Formula	Symmetry	System	Functional	Remark	Em along [001] [eV]	Upper limit on the migration energy for diffusion in all three dimensions [eV]	Dissolution energy of Cr at the rate-limiting saddle point (reference: bulk chromium) [eV]
Ta4N5	I4/m	Cr migration by the interstitial mechanism	r2SCAN	not checked against measurements; a lower path may be missing	4.45	4.99	5.66